Calculated properties

crystal	symmetry	functional	remark	energy relative to the composition-weighted average of LaYO₃ and LaScO₃ in their C2/m forms [meV atom⁻¹]
La₂YScO₆	Cm	HSE06	doubtful: it includes the strain energy of another functional's geometry	46.47